r²SCAN+rVV10 predicts that a Co substitutional on Hf in 1T-HfS₂ (P3̄m1, no. 164) (remark: this charge state isn't settled) has a Bader charge of the Co atom (defect charge -2) of 1.02 e.